DFT results

aqueous oxidation of the Si-H bond of Si(OSiH$_{3}$)(SiH$_{3}$)$_{2}$-H (a cluster model of silicon's native oxide) by H$_{2}$SO$_{5}$, microsolvated by 3 additional waters, 1 M etchant with its components preassociated, oxidation in a single step | r²SCAN-D4/SMD//B3LYP-D4 (remark: this method missed its lab check; the change with temperature is unreliable; another saddle is lower in this method) | log10 of the Eyring rate per bond in s⁻¹ (80 °C, 1 mol/L of preassociated etchant) -3.4 | log10 of the Eyring rate per bond in s⁻¹ (130 °C, 1 mol/L of preassociated etchant) -2.5
diamond (carbon), boron at a substitutional site next to germanium at a substitutional site, charge 0, spin 1/2, about C3v symmetry, nucleus: Ge with 3 C at 1.78 Å and 1 B at 1.86 Å, part of the defect, 1.86 Å from the atom with the most spin | DD-PBE0 on HSE06 geometries | quadrupole coupling eQVzz/h of ⁷³Ge -48.0 MHz | net spin on the atom (in its Voronoi cell) 0.182 electrons
one additional H atom incorporated in an amorphous Ru$_{37}$Ta$_{37}$N$_{26}$ matrix, energetically preferred site, mean of the cells | r2SCAN (remark: a learned potential made the glass) | distance from H to the nearest host atom 1.77 Å | coordination number of H 2.7
an intermediate of the gas-phase ligand exchange Ru(C2H5)Cp(CO)2 + Al(CH3)3 → Ru(C2H5)(CH3)(CO)2 + Al(CH3)2Cp, singlet, with both the old and the new bonds | PBE0-D3(BJ)//ωB97X-D3(BJ) (remark: not checked against measurements) | enthalpy at 298 K relative to the separated reactants 41.4 kJ/mol
gas-phase ligand exchange between TaF$_{5}$ and In(CH$_{3}$)$_{3}$ to form Ta(CH$_{3}$)F$_{4}$ and In(CH$_{3}$)$_{2}$F | ωB97M-V//ωB97X-D3(BJ) (remark: not checked against measurements) | reaction enthalpy at 298 K 45.5 kJ/mol | Gibbs energy of reaction at 100 °C and 1 bar 42.8 kJ/mol | Gibbs energy of reaction at 200 °C and 1 bar 42.0 kJ/mol | Gibbs energy of reaction at 300 °C and 1 bar 41.1 kJ/mol | Gibbs energy of reaction at 400 °C and 1 bar 40.2 kJ/mol
ZB AlN containing 16.7% calcium and 16.7% tin (cation basis), zero external stress, random alloy modelled by one Al$_{32}$Ca$_{8}$Sn$_{8}$N$_{48}$ SQS | HSE06 on r²SCAN+rVV10 geometries (remark: not checked against measurements) | energy relative to the wurtzite phase 40.0 meV per formula unit
surface reaction between Al(CH$_{3}$)$_{3}$* and NiCl$_{2}$* giving Al(CH$_{3}$)$_{3}$Cl* and NiCl* on nickel (111) | optB88-vdW//rev-vdW-DF2 (remark: the same calculation in rev-vdW-DF2 missed its lab check; only an estimate, as no saddle converged) | activation barrier from the separately adsorbed reactants 0.49 eV
SiO2 on Si0.75Ge0.25(001) strained to Si, Si dangling bond (backed by two Si and one Ge, a centre of the Pb family) with added F near the interface, 0.9 Å into the Si0.75Ge0.25 from interface 1 | HISS (remark: one site in one model; shallow levels aren't counted; a lower structure may be missing) | stable charge across the gap of Si0.75Ge0.25 0.00 e
a bilayer of MoSSe (S-Mo-Se from the bottom) on MoSSe (Se-Mo-S from the bottom) sliding from AbA BcB to AbA CaC stacking, at -2% biaxial strain, sites lettered from the bottom, anions in capitals | optB86b-vdW (remark: not checked against measurements; sensitive to the choice of valence shells) | energy of a shear domain wall (Frenkel-Kontorova model) 0.988 eV/nm | energy of a tensile domain wall (Frenkel-Kontorova model) 1.576 eV/nm | width of a tensile domain wall (Frenkel-Kontorova model) 6.53 nm
gas-phase ion-pair formation e⁻ + YEt2(OH) → YEt2⁺ + OH⁻ + e⁻ | ωB97M-V//ωB97X-D3(BJ) (remark: not checked against measurements) | thermochemical threshold energy at 0 K 8.97 eV
interstitial-type O defect near the boundary of non-crystalline HfO$_{2}$ on non-crystalline InGa$_{3}$Zn$_{2}$O$_{8}$, site 1.0 Å deep on the a-InGa$_{3}$Zn$_{2}$O$_{8}$ side of interface 2, coordination 1 Hf + 1 In + 2 O for q = +2, 2 Hf + 1 In for q = -2 | HSE06 (remark: one site in one model; not converged with the cell's size; this method missed its lab check) | effective correlation energy U (charge +1) 0.86 eV
IGZO [P2/m, no. 10], nitrogen substituting for oxygen next to an indium monovacancy, Ga and Zn ordered in rows, charge -1, spin 1/2, on the In site with 6 O at a mean 2.19 Å and the O site with 1 Ga and 3 In at a mean 2.15 Å, about C1 symmetry, nucleus: Ga with 4 O at 1.83 to 2.09 Å and 1 N at 2.00 Å, 2.0 Å from the atom with the most spin | PBEsol on HSE06 geometries (remark: this charge is never the stable one) | quadrupole coupling eQVzz/h of ⁶⁹Ga -21.3 MHz | net spin on the atom (in its Voronoi cell) 0.003 electrons